Task: estimate the DFT-r2SCAN result for Au3 Ga2 Y1(100) [No. 12] (7.6 Å film).
Answer: average nearest-neighbour interatomic distance 2.620 Å, film thickness measured between the outermost atomic centers 6.638 Å and shortest interatomic distance d_min 2.522 Å

Task: estimate the BEEF-vdW result for Mn6 Mo1 Si3 W2 [No. 12].
Answer: volume per atom 12.2 Å³ per atom